Simulation summary

Compound, Symmetry, Functional, Result
HgCoC4N4Se4, I-4, TPSS, net magnetic moment 0.21 μB/atom
Fe2Pt2PdNi2, "C2/m, No. 12", DFT-r2SCAN, density of states within about 0.2 eV of the Fermi level 0.745 states/eV per atom; spin polarisation near the Fermi level -66.27 %; largest spin moment on one atom 3.153 μB